Simulation summary

At the LDA level, Ti3Ru3Si2Ge (space group P-6) shows a formation energy of -0.82 eV per atom. According to GGA-PBEsol, CuAgP$_2$N$_4$ (space group I-4, No. 82) has a C$_{33}$ of 307.6 GPa, a C$_{44}$ of 107.7 GPa, an isotropic Poisson ratio (VRH) of 0.320, a polycrystalline longitudinal elastic wave velocity v$_l$ of 7.373 km s⁻¹, a transverse sound velocity v$_t$ of the polycrystalline aggregate of 3.796 km s⁻¹ and a Debye characteristic temperature from elastic data of 583.2 K. At the rev-vdW-DF2 level, Ge$_2$S$_3$H$_2$ (space group R-3, No. 148) (+1.5% biaxial (0001) strain at constant perpendicular cell length) shows an energy relative to the unstrained structure of 0.397 meV/atom and a mean in-plane stress σ$_∥$ (positive = tensile) of 0.343 GPa. According to LDA, RbKNaP (space group P63mc) has a directionally averaged hole effective mass (harmonic mean) of 1.004 m_e, a polycrystalline shear modulus in the Voigt-Reuss-Hill approximation of 11.71 GPa, an E$_{VRH}$ of 29.42 GPa, a C$_{11}$ of 40.30 GPa and a C$_{12}$ of 13.85 GPa. According to AM05, K2CdSnBr6 (space group R3) has a formation energy of -1.31 eV per atom. At the HSE level, Pt (space group R-3m, No. 166) (remark: doubtful: differences from other cells or methods may come from unequal k-meshes, smearings or other settings) shows an energy relative to fcc of 23.42 meV/atom. At the HSE12 level, LiAgC$_2$ (space group P-6m2, No. 187) (ε$_{biax}$ = +1.5% in the (0001) plane) shows an average electron effective mass of 0.36 m_e. According to LDA, SrCd2Bi2 (space group P-3m1) (remark: without LO-TO splitting) has a highest optical phonon frequency at Γ of 126 cm-1. At the r2SCAN+D4 level, triclinic C12H12Br2Cl2AuN2 (space group P-1) (remark: doubtful: it includes the strain energy of another functional's geometry) shows a formation energy of -0.13 eV per atom. At the HSE level, LaAgIn$_5$ (space group P4/mmm, No. 123) shows a lowest q = 0 optical phonon frequency ν$_{opt}$ (minus sign if imaginary) of 54.44 cm-1. At the HSE level, Fe5CoRh2 (space group P4/mmm) (remark: doubtful: it includes the strain energy of another functional's geometry) shows an E − E(I4/mmm ordering) of -0.828 meV/atom. According to GGA-PBEsol, AgSbS$_2$ (space group Pnma, No. 62) (at 3 gigapascals) has a lowest photon energy hν with α ≥ 10 μm⁻¹ of 1.603 eV, a reflectivity R(λ = 589 nm) of 46.82 %, a refractive index at a wavelength of 589 nm of 4.657, an Im(ñ) at 589 nm of 1.740, a refractive index at a wavelength of 193 nm of 1.691 and an Im(ñ) at 193 nm of 2.027.